HSE06 predicts that a technetium substitutional (TcSi) in diamond cubic Si (charge 0, spin 1/2, about D2d symmetry, nucleus: Tc with 4 Si at 2.37 Å, part of the defect and with the most spin) (remark: transition-metal guests' couplings missed their lab check; the orbital term is left out, and may be large) has a ⁹⁹Tc principal hyperfine coupling constant of smallest magnitude of 23.9 MHz, a ⁹⁹Tc HFC tensor principal component (intermediate in magnitude) of -251 MHz, a ⁹⁹Tc principal hyperfine coupling constant of largest magnitude of -251 MHz and a core-polarisation contribution to the ⁹⁹Tc Fermi contact term of -70.2 MHz.